DFT results

B2 VRu (Pm$\bar{3}$m, no. 221) (initial structure: P4/mmm) was studied in LDA, where its formation enthalpy equals -0.2 eV per atom.
La$_{5}$Y$_{3}$Sb$_{8}$ (R$\bar{3}$m, no. 166) (+1.5% (0001) biaxial strain) was studied in r²SCAN, where its out-of-plane strain normal to (0001) equals -1.363 %.
Within PBEsol, Sc$_{2}$GaAlN$_{4}$ (P4mm, no. 99) (remark: doubtful: the gap is so narrow that the bands may be inverted) is found to have a harmonic average of the effective mass of holes over crystal directions of 0.364 mₑ.
Ta$_{2}$Al$_{3}$Ti$_{2}$ (R$\bar{3}$m, no. 166) was studied in PET-OMat-S (machine-learned potential), where its average volume per atom equals 17 Å³ per atom.
Within PET-OMat-S (machine-learned potential), YZrFe$_{2}$CGe$_{2}$ (Cm, no. 8) is found to have a lowest optical phonon frequency at Γ (imaginary shown as negative) of 114.5 1/cm.
Within r²SCAN, B$_{2}$NAs (Cm, no. 8) is found to have a density of 4.490 g cm⁻³, a mean distance to the closest neighbouring atom of 1.680 Å, a lattice constant a of 12.83 Å, a b of 2.696 Å, a unit-cell parameter c of 7.955 Å and an interaxial angle β in the conventional cell of 117.0 degrees.
Within r2SCAN+rVV10, anti-CdI2-type Ti$_{2}$O (P$\bar{3}$m1, no. 164) is found to have an average volume per atom of 12 Å³ per atom.
Within HSE06, HfTa (Pm-3m) (-1.5% biaxial strain in the (001) plane) (remark: without LO-TO splitting) is found to have a highest Γ-point phonon frequency of 129 1/cm.
Within r²SCAN, AlAuB4 (P6/mmm) is found to have a lattice constant a of 3.030 Å, a unit-cell parameter c of 7.197 Å, a density of 7.751 g cm⁻³, a mean distance to the closest neighbouring atom of 2.006 Å, a shortest Al–neighbor distance in the first coordination shell of 2.317 Å and a maximum first-shell Al–neighbour separation r$_{max}$ of 2.317 Å.
Mn$_{2}$Ga$_{3}$ (P4/m, no. 83) (non-spin-polarized) was studied in LDA, where its DOS within ~0.4 eV of E$_{F}$ equals 1.164 states/eV per atom.
InGa$_{3}$N$_{3}$Sb (P3m1, no. 156) was studied in PET-MAD-S 1.6 (machine-learned potential), where its lowest optical phonon frequency at Γ (imaginary shown as negative) equals 36.51 1/cm.
NiCo$_{4}$Pd (P3m1, no. 156) (using the PtCo$_{4}$Pd cell parameters) was studied in PBEsol, where its DOS within ~0.2 eV of E$_{F}$ equals 0.960 states/eV per atom, its spin polarization ratio near the Fermi energy equals -64.02 %, its maximum spin magnetic moment on a single atom equals 1.790 μ_B and its μ$_{orb}$ of the most magnetic element equals 0.093 μ_B.
Mo6SnPb (P4/mmm) was studied in r²SCAN, where its density equals 11.04 g cm⁻³, its mean distance to the closest neighbouring atom equals 2.796 Å, its lattice constant a equals 4.468 Å, its unit-cell parameter c equals 6.796 Å and its average distance from the Pb site to its 8 nearest neighbors equals 2.829 Å.
SrSe2 (C2/c) (on the lattice of CaSe2) was studied in r2SCAN-L, where its calculated minimum direct band gap equals 0.791 eV.
Within HSE06, RbLiGeF6 (P312) is found to have a calculated band gap of 8.7 eV.
CoNi7 (I4/mmm) was studied in LDA, where its DOS within ~0.2 eV of E$_{F}$ equals 1.465 states/eV per atom, its spin polarization ratio near the Fermi energy equals -76.35 % and its maximum spin magnetic moment on a single atom equals 1.678 μ_B.